Calculated properties

| formula | symmetry | system | method | energy of substitution [eV] |
|---|---|---|---|---|
| ordered Cu2Sb0.5As0.5 | P4mm | germanium substitutional on arsenic, +2.25% biaxial strain in the (001) plane, 1/4 doping | MACE-MPA-0 (machine-learned potential) | 0.1 |
| ordered InTe0.25Se0.5S0.25 | P3m1 | zinc substitutional on indium (site 1 of 4), substitution level 1/16 | SevenNet-0+D3(BJ) (machine-learned potential) | 0.3 |